With PBEsol on HSE06 geometries, we obtain for copper at a substitutional site in c-elemental silicon (charge -2, spin 1/2, about Cs symmetry, nucleus: Si with 1 Cu at 2.31 Å and 3 Si at 2.34 to 2.37 Å, with the most spin) a spin density integrated over the atom's Voronoi cell of 0.174 electrons.